Computed values

Crystal & Space group & Case & Theory & Remark & Result & measured \\
\hline
(110)-oriented Pt$_{4}$Cu surface & I4/m, no. 87 & t$_{film}$ = 4.3 Å & v2-sregTM & - & workfunction 5.5 eV & - \\
ordered In$_{0.875}$Ga$_{0.125}$As$_{0.625}$Sb$_{0.375}$ & Pm, no. 6 & S on the As site (site 4 of 5), substituted fraction x = 1/10 & r2SCAN+SOC & doubtful: it includes the strain energy of another functional's geometry & substitution energy 0.0 eV & - \\
(110)-oriented V$_{5}$Mo$_{3}$ surface & P4/mmm, no. 123 & t$_{film}$ = 4.3 Å & HISS & - & calculated band gap 0.0 eV & - \\
(0001)-oriented VMo$_{6}$ surface & R-3m, no. 166 & t$_{film}$ = 12.6 Å & HSE & - & calculated band gap 0.0 eV & - \\
La$_{2}$Ni$_{3}$GaGe$_{4}$ & P-4m2, no. 115 & neutral Ge on the Ni site (4-fold site), 30-atom cell, μ$_{i}$ = μ$_{i}$(pure element) & r2SCAN+rVV10 & - & formation enthalpy 0.7 eV & - \\
YFe$_{2}$GeP & I4mm, no. 107 & - & LDA+SOC & - & electronic density of states near the Fermi level (within about 0.4 eV) 0.665 states/eV per atom & - \\
Hf$_{4}$GaC$_{2}$Se & P-6m2, no. 187 & neutral vacant Hf site (site 1 of 2), 32-atom cell, μ$_{i}$ = μ$_{i}$(pure element) & HSE & doubtful: it includes the strain energy of another functional's geometry & formation enthalpy 4.3 eV & - \\
GeS$_{2}$ & Fdd2, no. 43 & - & HSE & doubtful: it relaxed to a cell whose proportions differ from the given one's by over 8% & calculated band gap 3.5 eV & GeS2 (amorphous): optical gap = 3.2 eV (298 K, approximate) \\
YHOSe & P2$_{1}$/m, no. 11 & - & HSE & - & lattice constant a 5.699 Å; b lattice parameter 3.999 Å; c-axis lattice parameter 6.459 Å; crystallographic density D$_{x}$ 4.579 g cm⁻³; average nearest-neighbor distance 1.769 Å; β (conventional cell) 114.3 deg & - \\
Ta3AsP2 & P-6m2 & (11-20) surface, 8.3 Å film & HISS & - & workfunction 4.3 eV & - \\
B4 MgSe & - & Si on the Se site, substituted fraction x = 1/36 & GGA-PBEsol & - & calculated max. energy gap near E$_{F}$ 0.921 eV; calculated ε(lowest unoccupied) − ε(highest occupied) 0.000 eV & undoped MgSe (zinc blende, F-43m): band gap = 4.05 eV (300 K) \\
Ag$_{2}$FeGeSe$_{4}$ & Pm, no. 6 & - & SOGGA & - & largest on-site spin moment 3.164 μ_B & - \\
LaNiGe & P6$_{3}$/mmc, no. 194 & neutral vacant La site, simulation box of 24 atoms & r²SCAN & - & mean outward NN displacement Δr around the defect 0.010 Å; maximum atomic displacement in the host lattice 0.111 Å & - \\
CaNi$_{4}$Au$_{8}$ & C2/m, no. 12 & Ga on the Au site (14-fold site), substituted fraction x = 1/16 & HSE & - & electronic density of states near the Fermi level (within about 0.4 eV) 0.394 states/eV per atom & - \\
(100)-oriented ordered Cd$_{0.6}$Zn$_{0.4}$Se$_{0.4}$Te$_{0.6}$ surface & Imm2, no. 44 & t$_{film}$ = 8.7 Å & HSE12s & - & ionization potential (IP) 5.8 eV & - \\
(100)-oriented RhAg$_{2}$Zn$_{5}$ surface & I4/mmm, no. 139 & t$_{film}$ = 7.8 Å & HSE & doubtful & electronic density of states near the Fermi level (within about 0.2 eV) 0.202 states/eV per atom & - \\
PbSe & P-3m1 & neutral Se-on-Pb antisite, 36-atom cell, Pb-rich & HSE & doubtful: it includes the strain energy of another functional's geometry & formation enthalpy 5.1 eV & - \\
Ti$_{3}$S$_{4}$Te$_{2}$ & C2/m, no. 12 & - & vdW-DF3-opt1 & - & average volume per atom 22 Å³/atom & - \\
fluorite-type PtAl$_{2}$ & - & Ge on the Pt site, substituted fraction x = 1/16 & SG4 & - & electronic density of states near the Fermi level (within about 0.4 eV) 0.365 states/eV per atom & - \\
AgSbTe$_{2}$ & P-3m1, no. 164 & neutral vacant Ag site (site 1 of 2), 36-atom cell, μ$_{i}$ = μ$_{i}$(pure element) & r²SCAN & - & formation enthalpy 0.5 eV & - \\
Yb$_{3}$Pd$_{4}$ & R-3, no. 148 & - & SCAN+rVV10 & - & electronic density of states near the Fermi level (within about 0.4 eV) 0.351 states/eV per atom & - \\
Ca$_{2}$TeCl$_{2}$ & P-3m1, no. 164 & Br on the Te site, substituted fraction x = 1/6 & HSE & doubtful: the k-mesh, or the interpolation on it, may be too coarse & M$_{tot}$ per cell 0.500 μ_B; largest on-site spin moment 0.016 μ_B & - \\
(110)-oriented YAlSi surface & I4$_{1}$md, no. 109 & t$_{film}$ = 7.2 Å & r²SCAN & - & average nearest-neighbor distance 2.608 Å; slab thickness between the outermost nuclei 5.769 Å; minimum nearest-neighbour distance 2.386 Å & - \\
NbWS$_{2}$Te$_{2}$ & - & P on the S site (next to 2 Nb and 1 W) in a sheet, substituted fraction x = 1/12 & r2SCAN+SOC & doubtful: it includes the strain energy of another functional's geometry & substitution energy 1.6 eV & - \\